We ran r2SCAN + Landauer transport on Mo substituting for Ni at the Σ3 (111)[1-10] symmetric tilt grain boundary in CsCl-type NiAl (1.76 solute atoms per nm²) (remark: this method missed its lab check on pure metals' clean boundaries; may not be converged) and found that its change in specific resistance relative to the clean grain boundary is 0.315 fΩ m², its resistance-area product is 1.01 fΩ m², its mean electron reflection probability is 52.3 % and its G/A (Landauer) is 0.5154 ×10¹⁵ S/m². We ran r2SCAN + Landauer transport on Ni at the Σ11 (332)[1-10] STGB in fcc Cu (solute in place of Cu, solute density per area 0.83 nm⁻²) (remark: this method missed its lab check on pure metals' clean boundaries; the solute hardly binds there; the solute's site lies off the boundary plane; may not be converged) and found that its change in specific resistance relative to the clean grain boundary is 0.013 fΩ m², its resistance-area product is 0.196 fΩ m², its mean electron reflection probability is 18.0 % and its G/A (Landauer) is 0.9203 ×10¹⁵ S/m².